- Sn5PbS2Se2Te2 in Amm2: r2SCAN (remark: doubtful: the cell and its end members may not have kept one structure) mixing energy relative to Pb3SSeTe and Sn3SSeTe in the I4mm structure -4.940 meV per atom